When Pt3Ti in Pmmn, #59 is calculated with r²SCAN, the density of states within about 0.2 eV of the Fermi level is 0.413 states/eV per atom.